Calculated properties

Compound	Symmetry	System	Theory	Remark	Result
M'-YTaO4	P2/c	Zr on Y's site	r2SCAN with HSE06 band edges	-	charge-state transition level (+/0) referenced to the VBM 4.77 eV; charge-state transition level (+/0) under the CBM 0.90 eV
BaO$_{9}$RbScSi$_{3}$	P2$_{1}$/c	Rb$_\text{Ba}$, growth conditions giving the lowest defect formation energy	r2SCAN with HSE06 band edges	further charges may be stable	energy of defect formation with the Fermi level at the gap centre -0.94 eV
MgO	Fm-3m	N on O's site next to Na on Mg's site	PBE0	N_O–Na_Mg(+4) may not be converged; N_O(+4) may not be converged	pairing energy ((N$_\text{O}$-Na$_\text{Mg}$)$^{4+}$ formed from N$_\text{O}^{4+}$ + Na$_\text{Mg}^{0}$, isolated defects minus complex) 2.27 eV
SrZnPdF6	P312	(10-11) surface, ending in F over F and Pd, from the bulk band edges	hybrid DFT (HSE06)	-	electron affinity (EA) 3.7 eV
NiB4O7	Cmcm	(110) surface, ending in BO over 3 O, from the bulk band edges	r2SCAN+U	-	electron affinity (EA) 3.8 eV
Cu$_{2}$CdSn$_{0.25}$Ge$_{0.75}$Se$_{4}$	I$\bar{4}$2m	random mixed crystal	DFT (r2SCAN)	-	atomic volume 23 Å³/atom
Sc2(SeO3)3	P63/m	F on O's site, site 12i at 0.17 0.75 0.58, in the growth that favours it most	r2SCAN with HSE06 band edges	-	E$_{form}$ at the VBM (q = +1) -1.31 eV; E$_{form}$ at the VBM (q = 0) 1.39 eV; E$_{form}$ at the VBM (q = -1) 4.92 eV
Sr2MgH6	P-3m1	(10-10) surface, ending in H over Sr, from the bulk band edges	hybrid DFT (HSE06)	-	electron affinity (EA) -0.2 eV